{"compound": "CuSrSb", "space_group": "P6_3/mmc, hexagonal", "method": "hybrid DFT (HSE06)", "energy of formation [eV per atom]": -0.86}
{"compound": "Pd2VGe", "space_group": "I4/mmm, tetragonal", "method": "DFT (r2SCAN)", "remark": "not the ground state; doubtful: it includes the strain energy of another functional's geometry", "energy of formation [eV per atom]": -0.33}
{"compound": "NiCr5Nb6", "space_group": "Immm, orthorhombic", "method": "SevenNet-0 (machine-learned potential)", "energy of formation [eV per atom]": 0.00}
{"compound": "HgKRbSb", "space_group": "P6_3mc, hexagonal", "method": "PET-OMAD-S (machine-learned potential)", "energy of formation [eV per atom]": -0.32}